DFT results

Crystal & Method & Remark & Transition-state C–N bond length for the bond being broken [Å] & Rigid-slab imaginary frequency at the first-order saddle point, given as a positive number [cm⁻¹] & net QTAIM charge on the adsorbate in the transition state [e] & Zero-point energy contribution to the forward activation barrier [eV] \\
\hline
the reaction CH2NH2* → CH2* + NH2* on Si-terminated C54-TiSi2(111) & rev-vdW-DF2 & - & 1.98 & 480 & -1.05 & -0.14 \\
CHNH* → CH* + NH* on Ru/Si-terminated RuSi(110) with the CsCl structure & rev-vdW-DF2 & - & 1.92 & 573 & -1.76 & -0.07 \\
surface dissociation step CH$_3$N* + * → CH$_3$* + N* on Al/Rh-terminated RhAl(110) & rev-vdW-DF2 & - & 2.05 & 530 & -1.48 & -0.10 \\
the reaction CH3NH* → CH3* + NH* on Al/Ni-terminated NiAl(110) & rev-vdW-DF2 & - & 1.98 & 585 & -1.10 & -0.12 \\
CH$_3$C(C)(CH$_3$)NH$_2$(a) → CH$_3$C(C)CH$_3$(a) + NH$_2$(a) on the ruthenium (0001) surface & rev-vdW-DF2 & - & 2.08 & 484 & -0.51 & -0.12 \\
fragmentation of adsorbed CH$_3$NCH$_2$ into CH$_3$N and CH$_2$ adspecies on Al-terminated Al$_3$Ta(110) & rev-vdW-DF2 & - & 2.25 & 273 & -1.89 & -0.11 \\
N transfer from adsorbed CH$_3$N to the Hf/N-terminated HfN(100) surface to give CH$_3$* and N* & rev-vdW-DF2 & the program warned about an electronic state & 2.12 & 510 & -1.37 & -0.12 \\
fragmentation of adsorbed CH$_3$N(CH)CH$_3$ into N(CH$_3$)$_2$ and CH adspecies on Al-terminated Al$_3$Ti(110) & rev-vdW-DF2 & - & 2.10 & 339 & -1.85 & -0.09 \\
the reaction CH3NH2* → CH3* + NH2* on Si-terminated TaSi2(10-12) & rev-vdW-DF2 & - & 2.32 & 518 & -0.53 & -0.22 \\
CH$_2$NH$_2$(a) → CH$_2$(a) + NH$_2$(a) on the nickel (111) surface & rev-vdW-DF2 & - & 1.97 & 465 & -0.40 & -0.15 \\
CH$_2$NH* → CH$_2$* + NH* on Ni-terminated δ-Ni$_2$Si(100) (lattice parameters b < a < c) & rev-vdW-DF2 & - & 2.18 & 329 & -1.13 & -0.12 \\
CN* → C* + N* on the Al-terminated (100) surface of RuAl & rev-vdW-DF2 & - & 2.14 & 418 & -3.20 & -0.03 \\